| compound | system | functional | remark | result |
|---|---|---|---|---|
| reaction of SiBr4 with HCl to form SiBr3Cl and HBr in the gas phase | - | r2SCAN-D4//ωB97X-D3(BJ) | - | enthalpy of reaction at 298 K -6.7 kJ mol⁻¹ |
| gas-phase reaction SiI3OCH3 → SiHI3 + HCHO | - | ωB97M(2)//PBE0-D3(BJ) | not checked against measurements | reaction enthalpy at 298 K 192.9 kJ mol⁻¹ |
| gas-phase reaction RuF5 + H2 → RuHF4 + HF | - | CCSD(T)//PBE0-D3(BJ) | not checked against measurements | reaction enthalpy at 298 K -111.4 kJ mol⁻¹ |
| gas-phase reaction AlMe3 + NH3 → AlMe2(NH2) + CH4 | - | CCSD(T)//PBE0-D3(BJ) | not checked against measurements | reaction enthalpy at 298 K -104.4 kJ mol⁻¹ |
| gas-phase reaction BiPh3 + NH3 → BiPh2(NH2) + C6H6 | - | ωB97M(2)//PBE0-D3(BJ) | not checked against measurements | reaction enthalpy at 298 K 3.4 kJ mol⁻¹ |
| gas-phase reaction CrO2(NMe2)2 → CrO2H(NMe2) + MeN=CH2 | - | ωB97M-V//PBE0-D3(BJ) | not checked against measurements | reaction enthalpy at 298 K 128.2 kJ mol⁻¹; ΔG (298 K, 1 bar) 76 kJ mol⁻¹; ΔG (500 K, 1 bar) 38 kJ mol⁻¹; ΔG (700 K, 1 bar) 1 kJ mol⁻¹ |
| gas-phase oxidative addition MoHCp(CO)2 + NH3 → MoH2(NH2)Cp(CO)2 | - | ωB97M-V//ωB97X-D3(BJ) | this method missed its lab check on transition metals' reaction enthalpies; a species has a lower, rearranged form | enthalpy of reaction at 298 K -13.3 kJ mol⁻¹; reaction Gibbs energy ΔrG at 100 °C and 1 bar 43.5 kJ mol⁻¹; reaction Gibbs energy ΔrG at 200 °C and 1 bar 58.4 kJ mol⁻¹; reaction Gibbs energy ΔrG at 300 °C and 1 bar 73.1 kJ mol⁻¹; reaction Gibbs energy ΔrG at 400 °C and 1 bar 87.4 kJ mol⁻¹ |
| vapor-phase reaction of Ir(acac)(CO)2 with SiH2Cl2 to form the oxidative-addition product IrH(SiHCl2)(acac)(CO)2 | acac: acetylacetonate | r2SCAN-D4//ωB97X-D3(BJ) | the same calculation in ωB97M-V missed its lab check on transition metals' reaction enthalpies | enthalpy of reaction at 298 K -50.3 kJ mol⁻¹ |
| the gas-phase reaction Sb(OEt)3 + NH3 → Sb(NH2)(OEt)2 + EtOH | - | ωB97M(2)//PBE0-D3(BJ) | not checked against measurements | reaction enthalpy at 298 K 36.4 kJ mol⁻¹ |
| the gas-phase reaction CoCp(CO) + Si(NH2)(OSiH3)3 → CoH(NHSi(OSiH3)3)Cp(CO) | second reactant: a molecular model of an amino group on oxide; surface modeled: silicon oxynitride | ωB97M-V//ωB97X-D3(BJ) | not checked against measurements | enthalpy of reaction at 298 K 32.4 kJ mol⁻¹; reaction Gibbs energy ΔrG at 100 °C and 1 bar 119.7 kJ mol⁻¹; reaction Gibbs energy ΔrG at 200 °C and 1 bar 143.6 kJ mol⁻¹; reaction Gibbs energy ΔrG at 300 °C and 1 bar 167.5 kJ mol⁻¹; reaction Gibbs energy ΔrG at 400 °C and 1 bar 191.3 kJ mol⁻¹ |
| gas-phase reaction CH3C(CH3)NCCH → CH3CNCCH + CH3 | - | ωB97M(2)//PBE0-D3(BJ) | not checked against measurements | reaction enthalpy at 298 K 397.2 kJ mol⁻¹ |
| insertion channel of the gas-phase SiCl2 + MoOF4 reaction leading to MoO(SiCl2F)F3 | - | CCSD(T)//ωB97X-D3(BJ) | the same calculation in ωB97M-V missed its lab check on transition metals' reaction enthalpies | enthalpy of reaction at 298 K -186.5 kJ mol⁻¹ |
| the gas-phase reaction TeHMe → Te + CH4 | - | CCSD(T)//PBE0-D3(BJ) | not checked against measurements; spin-orbit coupling is treated only roughly | reaction enthalpy at 298 K 58.3 kJ mol⁻¹ |
| gas-phase oxidative addition of SiH4 to [Ir(acac)(cod)] to give [IrH(SiH3)(acac)(cod)] | acac: acetylacetonate, cod: 1,5-cyclooctadiene | PW6B95-D3(BJ)//ωB97X-D3(BJ) | the same calculation in ωB97M-V missed its lab check on transition metals' reaction enthalpies | enthalpy of reaction at 298 K -27.4 kJ mol⁻¹ |
| gas-phase reaction Al(iPr-amd)I2 → Al(CH3)I2 + CH3CH(CH3)NC(CH3)NCHCH3 | iPr-amd: N,N'-diisopropylacetamidinate | rev-vdW-DF2//PBE0-D3(BJ) | not checked against measurements | reaction enthalpy at 298 K 268.2 kJ mol⁻¹ |
| gas-phase abstraction Rh(acac)(cod) + OH → Rh(CH3C(O)CHC(CH2)O)(cod) + H2O | acac: acetylacetonate, cod: 1,5-cyclooctadiene | PW6B95-D3(BJ)//ωB97X-D3(BJ) | the same calculation in ωB97M-V missed its lab check on transition metals' reaction enthalpies | enthalpy of reaction at 298 K -99.1 kJ mol⁻¹ |
| gas-phase reaction IrF4 → IrF3 + F | - | PBE0-D3(BJ) | not checked against measurements | reaction enthalpy at 298 K 382.1 kJ mol⁻¹; reaction entropy ΔS at T = 298 K and p = 1 bar 150 J/(mol K) |
| gas-phase reaction Ir(MeCp)(C2H4)2 + H2 → IrH(C2H4)2 + MeCpH | - | PBE0-D3(BJ) | not checked against measurements | reaction enthalpy at 298 K 186.9 kJ mol⁻¹; reaction entropy ΔSr (298 K, 1 bar) 84 J/(mol K) |
| gas-phase ligand exchange between NbF5 and AlCl3 to form NbClF4 and AlCl2F | - | r2SCAN-D4//ωB97X-D3(BJ) | not checked against measurements | enthalpy of reaction at 298 K 4.2 kJ mol⁻¹ |
| the gas-phase reaction Si(nPr)(NMe2)3 → SiH(NMe2)3 + propene | - | r2SCAN-D4//PBE0-D3(BJ) | not checked against measurements | reaction enthalpy at 298 K 119.1 kJ mol⁻¹ |
| gas-phase reaction SiH3(NCO) → SiH2 + HNCO | - | r2SCAN-D4//PBE0-D3(BJ) | not checked against measurements | reaction enthalpy at 298 K 325.7 kJ mol⁻¹ |
| gas-phase reaction SiCl3CH2CHCH2 → CH2CHCH2Cl + SiCl2 | - | ωB97M(2)//PBE0-D3(BJ) | not checked against measurements | reaction enthalpy at 298 K 307.8 kJ mol⁻¹ |
| gas-phase reaction BHI2 → BI + HI | - | rev-vdW-DF2//PBE0-D3(BJ) | not checked against measurements | reaction enthalpy at 298 K 335.0 kJ mol⁻¹ |
| vapor-phase oxidative addition (OA) step RhCl(PF3) + SiH4 → RhH(SiH3)Cl(PF3) | - | r2SCAN-D4//ωB97X-D3(BJ) | the same calculation in ωB97M-V missed its lab check on transition metals' reaction enthalpies | enthalpy of reaction at 298 K -210.7 kJ mol⁻¹ |